W(110) (clean surface), WCl5 adsorbed on a full inhibitor layer of (dimethylamino)trimethylsilane (bound by SiMe3(NMe2) → SiC5H14N* + ½ H2; 2.0 per nm²), 1.48 nm² of surface per supercell | r²SCAN+rVV10 (remark: the inhibitors move aside, over an unknown barrier) | shortest distance from the molecule's Cl to the surface's W 2.47 Å | closest-contact distance r$_{min}$ from adsorbate W to surface W 2.63 Å | W height of the precursor above the pristine layer's top heavy atom -2.6 Å | Bader net charge of the adsorbate -1.93 e